Simulation summary

| crystal | method | remark | result |
|---|---|---|---|
| Pt₃Sn(111)/rutile-structured SiO₂(110) | r2SCAN+rVV10 | - | film–substrate separation 2.18 Å |
| F-43m ScAuSn(110) on R-3m RbNdSe2(10-14) | r2SCAN+rVV10 with HSE06 band edges | 4f levels left out | valence band offset E_v(film) − E_v(substrate) 2.16 eV; conduction band offset E_c(film) − E_c(substrate) -0.19 eV |
| Fm-3m Rb2PtCl6(110) on F-43m BN(110) | r2SCAN+rVV10 | - | ideal work of separation 0.26 J m-2; minimum atom–atom distance between film and substrate 2.19 Å; interface dipole potential step ΔV -0.53 eV |
| GaSb/Cd₀.₉₃₇₅Hg₀.₀₆₂₅Se heterojunction on a (110) GaSb substrate | HSE06+SOC | this method failed a lab check: barrier for electrons | conduction band offset E_c(second layer) − E_c(first layer) -0.713 eV |
| SiO₂(101) (P4₁2₁2)/corundum-type Cr₂O₃(0001) heterostructure | r2SCAN+rVV10 with HSE06 band edges | - | valence band offset E_v(film) − E_v(substrate) -2.10 eV; conduction band offset E_c(film) − E_c(substrate) 0.91 eV |
| HfOs on amorphous Al2O3 | r2SCAN meta-GGA | a learned potential made the glass | work function of the separated electrode 3.439 eV; unrelaxed work of separation 3.639 J m-2 |
| cubic Nb₃Ge(110) on top of orthorhombic perovskite GdGaO₃(100) | r2SCAN+rVV10 | this method failed a lab check: work of separation | ideal work of separation 2.98 J m-2 |
| amorphous SiO₂/largely crystalline HfO₂ with a layer of In-Sn oxide containing 50% In and 50% Sn | r2SCAN with HSE06's opening | a learned potential made the glass | calculated slab bandgap 3.571 eV |